When the (001) surface plane of LaMnTi$_{2}$O$_{6}$ in No. 137 is calculated with r²SCAN, the surface energy is 1.27 J/m2.
When Ni$_{2}$Ga$_{3}$ in No. 164 is calculated with r²SCAN, the bulk modulus is 141 GPa.
When Sc$_{5}$Si$_{4}$N$_{5}$ in No. 123 is calculated with r²SCAN, the net magnetic moment is 0.00 μB/atom.
When La2ReO5 in I4/m is calculated with r2SCAN+rVV10, the net magnetic moment is 0.00 μB/atom.